| Compound | Case | Method | Remark | Result |
|---|---|---|---|---|
| V_O near the a-HfO2/a-SiO2 interface | a-SiO2 side, 3.1 Å from interface 1, site with 2 Si nearest neighbors | HISS | one site in one model; the same calculation in HSE06 missed its lab check | effective correlation energy U_eff at charge state +1 -1.08 eV; effective correlation energy U_eff at charge state 0 2.86 eV; effective correlation energy U_eff at charge state -1 0.65 eV |
| substitutional N on the O site in amorphous Ga-Zn-O (Ga:Zn = 5:1) | O site, d(Ga–O) = 1.84, 1.92, 1.96 Å in the defect-free cell | r2SCAN | a learned potential made the glass; not checked against measurements, and a related check on crystals missed; a single hole may be bound too weakly; one site in one model | effective Hubbard correlation energy U of the defect 0.79 eV |
| oxygen interstitial (O_i) in a-In-Ga-Zn-O with In:Ga:Zn = 1:4:1 | where, in charge state 0, a peroxide bond joins an O lying 1.92 and 1.95 Å from two Ga atoms to an O lying 2.03 Å from Ga and 2.06 Å from Zn | HSE06 (relaxed in HSE06) | a learned potential made the glass; not checked against measurements, and a related check on crystals missed; one site in one model | effective Hubbard correlation energy U of the defect -0.62 eV |
| V_O near the a-SiO2/a-InGaZnO4 interface | a-InGaZnO4 side, 1.2 Å from interface 2, site with 3 In nearest neighbors | r2SCAN | one site in one model; an unsure charge correction; the same calculation in HSE06 missed its lab check | effective correlation energy U_eff at charge state 0 1.52 eV |
| O interstitial defect in amorphous InGaZnO4, cooling rate = 270 K/ps | at a site where it rests at charge 0 as a peroxide ion, with O bonded to Ga at 1.98 Å, Ga at 2.12 Å, and O bonded to In at 2.09 Å, In at 2.22 Å | HISS | a learned potential made the glass; not checked against measurements, and a related check on crystals missed; a single hole may be bound too weakly; one site in one model; a lower form of another sort isn't counted | effective Hubbard correlation energy U of the defect -1.18 eV |
| one N atom replacing one O atom in amorphous In-Ga-Zn oxide (In:Ga:Zn atomic ratio 1:2:1) | O site, first coordination shell in the undefected structure: 2 Ga (1.84, 1.87 Å) + 1 Zn (2.33 Å) | DD-PBE0 | a learned potential made the glass; not checked against measurements, and a related check on crystals missed; a single hole may be bound too weakly; one site in one model | effective Hubbard correlation energy U of the defect 0.57 eV |
| (O2)_i in amorphous In–Ga–Zn–O (In:Ga:Zn = 2:1:3) | at a site beside a void where it rests at charge 0 as a triplet O2 molecule, with O bonded to Zn at 2.39 Å, and O bonded to Zn at 2.20 Å, Zn at 2.35 Å | r2SCAN | a learned potential made the glass; not checked against measurements, and a related check on crystals missed; one site in one model | effective Hubbard correlation energy U of the defect -0.19 eV |
| one N atom replacing one O atom in amorphous In-Ga-Zn oxide (In:Ga:Zn atomic ratio 5:1:3) | averaged over sites | HSE06 (relaxed in HSE06) | a learned potential made the glass; not checked against measurements, and a related check on crystals missed | effective Hubbard correlation energy U of the defect 0.00 eV |
| V_N near the interfaces of Si3N4 on polar-terminated Al0.25Ga0.75N | Si3N4/Al0.25Ga0.75N interface #2 (N-polar, (000-1)), 4.0 Å on the amorphous Si3N4 side, bonded to 3 Si | HSE06 | one site in one model; the defect moves or rebonds away from this site; this method missed its lab check | effective correlation energy U_eff at charge state 0 -1.06 eV |
| N on O's site in amorphous In-Zn oxide (In:Zn = 5:1) | at an O site originally bonded to In at 2.08 Å, In at 2.13 Å, In at 2.17 Å, In at 2.27 Å | DD-PBE0 | a learned potential made the glass; not checked against measurements, and a related check on crystals missed; a single hole may be bound too weakly; one site in one model | effective Hubbard correlation energy U of the defect -0.38 eV |
| self-trapped holes (a peroxide at charge +2) in amorphous In-Ga oxide (In:Ga = 1:1) | on atoms within a few Å of an O site at the top of the valence band, originally bonded to Ga at 1.88 Å, In at 2.06 Å, In at 2.08 Å | HSE06 | a learned potential made the glass; not checked against measurements, and a related check on crystals missed; a single hole may be bound too weakly; one site in one model | effective Hubbard correlation energy U of the defect -0.08 eV |
| (O2)_i in amorphous In–Ga–Zn–O (In:Ga:Zn = 2:3:1) | adjacent to a void, where the 0 charge state is a spin-triplet O2 molecule with one O coordinated to In at 2.53 Å and the other to no cation | DD-PBE0 | a learned potential made the glass; not checked against measurements, and a related check on crystals missed; one site in one model | effective Hubbard correlation energy U of the defect 0.35 eV |
| one N atom replacing one O atom in amorphous In-Ga-Zn oxide (In:Ga:Zn atomic ratio 1:3:2) | O site coordinated by one Ga (1.79 Å), two Zn (1.94, 2.10 Å) and one In (2.41 Å) in the pristine host | HSE06 (relaxed in HSE06) | a learned potential made the glass; not checked against measurements, and a related check on crystals missed; one site in one model; includes a lasting rearrangement of the glass | effective Hubbard correlation energy U of the defect -0.21 eV |
| one N atom replacing one O atom in amorphous In-Ga-Zn oxide (In:Ga:Zn atomic ratio 3:2:1) | on a host O site, original nearest neighbours Ga (1.85 Å), Ga (1.97 Å), In (2.25 Å) and In (2.63 Å) | r2SCAN | a learned potential made the glass; not checked against measurements, and a related check on crystals missed; a single hole may be bound too weakly; one site in one model; includes a lasting rearrangement of the glass | effective Hubbard correlation energy U of the defect 0.20 eV |
| interstitial O in amorphous In-Ga-Zn oxide (In:Ga:Zn = 3:1:1) | at a site where it rests at charge 0 as a peroxide ion, with O bonded to In at 2.19 Å, In at 2.25 Å, and O bonded to Zn at 2.05 Å, In at 2.23 Å | HSE06 | a learned potential made the glass; not checked against measurements, and a related check on crystals missed; a single hole may be bound too weakly; one site in one model; includes a lasting rearrangement of the glass | effective Hubbard correlation energy U of the defect -0.81 eV |
| an O vacancy near the interface of amorphous HfO2 on amorphous In3GaZn2O8 | 6.4 Å into the amorphous In3GaZn2O8 from interface 1, at a site bonded to 1 Ga + 2 In + 1 Zn | HISS | one site in one model; not converged with the cell's size; a lower structure may be missing; the same calculation in HSE06 missed its lab check | effective correlation energy U_eff at charge state +1 -2.17 eV |
| SiO2 on Si0.75Ge0.25(110) with the in-plane lattice parameter of the Si0.75Ge0.25 fixed to that of Si | Si dangling bond (backed by three Si, a centre of the Pb family) near the interface, located in Si0.75Ge0.25, interface 2 at a distance of 0.8 Å | HISS | one site in one model; the same calculation in HSE06 failed its lab check on Si and SiC | effective correlation energy U_eff at charge state 0 1.15 eV |
| V_O near the a-Al2O3/a-InGaZnO4 interface | site with 1 Ga, 2 In and 1 Zn neighbors in amorphous InGaZnO4, 2.5 Å away from interface 2 | TASK | one site in one model; a nearby site is lower; a lower state of another sort isn't counted; not converged with the cell's size; a lower structure may be missing; the same calculation in HSE06 missed its lab check | effective correlation energy U_eff at charge state +1 -1.58 eV |
| oxygen interstitial (O_i) in a-In-Ga-Zn-O with In:Ga:Zn = 2:1:1 | where, in charge state 0, a peroxide bond joins an O lying 2.01 Å from Ga and 2.18 Å from In to an O lying 2.20, 2.21 and 2.60 Å from three In atoms | r2SCAN | a learned potential made the glass; not checked against measurements, and a related check on crystals missed; a single hole may be bound too weakly; one site in one model | effective Hubbard correlation energy U of the defect -0.32 eV |
| Ga dangling bond (two As and one O neighbours) near the interface of Al2O3 on Ga-terminated GaAs(001) | GaAs side, 0.7 Å from interface 1, i.e. the upper (001) face of GaAs with cation termination meeting Al2O3 | HISS | one site in one model; the same calculation in HSE06 failed its lab check on Si and SiC | effective correlation energy U_eff at charge state 0 -0.14 eV |
| oxygen vacancy (V_O) in the vicinity of the SiO2/Si(111) interface | a-SiO2 side, 3.8 Å from interface 2, site with 2 Si nearest neighbors | HISS | one site in one model; the same calculation in HSE06 missed its lab check | effective correlation energy U_eff at charge state +1 -1.82 eV |
| H interstitial near the interfaces of HfO2 on SiO2 on Si(001) | interface 1 (upper (001) face of Si, against SiO2), 0.2 Å deep in Si, 2 bonded Si neighbours when charged +1, 1 when charged -1 | r2SCAN | one site in one model; the same calculation in HSE06 missed its lab check | effective correlation energy U_eff at charge state 0 0.24 eV |
| interstitial H near the Al2O3/GaN(0001) interface | 1.3 Å inside GaN from interface 1, where its (0001) Ga face meets Al2O3, bonds to 1 N in charge state +1 and to 1 Ga in charge state -1 | HISS | one site in one model; the H stays a proton, with its electrons on the stack's own atoms; its depth differs with its charge; the same calculation in HSE06 missed its lab check | effective correlation energy U_eff at charge state 0 -1.07 eV |
| V_O near the a-Al2O3/a-InGaZn4O7 interface | site with 1 Ga, 1 In and 2 Zn neighbors in amorphous InGaZn4O7, 6.4 Å away from interface 1 | HISS | one site in one model; not converged with the cell's size; a lower structure may be missing; the same calculation in HSE06 missed its lab check | effective correlation energy U_eff at charge state +1 -0.65 eV |